YCu₂ [Imma]; fully quasi-harmonic phonons in HSE06 (with r²SCAN's k-mesh correction); HSE06 fully quasi-harmonic mean linear CTE at 300 K 18.3 ppm/K
ZnGaAlTe₄ [I4̄]; fully quasi-harmonic phonons in HSE06 (with r²SCAN's k-mesh correction); HSE06 fully quasi-harmonic mean linear CTE at 300 K 9.6 ppm/K
Y₆WO₁₂ [R3̄]; fully quasi-harmonic phonons in HSE06 (with r²SCAN's k-mesh correction); HSE06 fully quasi-harmonic mean linear CTE at 300 K 9.2 ppm/K
MgZnS₂ [P4̄m2]; fully quasi-harmonic phonons in HSE06 (with r²SCAN's k-mesh correction); HSE06 fully quasi-harmonic mean linear CTE at 300 K 6.4 ppm/K